Calculations on the point defect Na(Zn) in zinc-blende ZnS with r2SCAN yield a QTAIM charge of the Na atom with the defect in the -1 charge state of 0.82 e.